Computed values

crystal & functional & contact potential [eV] \\
\hline
P63/mmc Mg(0001) on P-62m TaN(11-20) & r²SCAN+rVV10 & -1.25 \\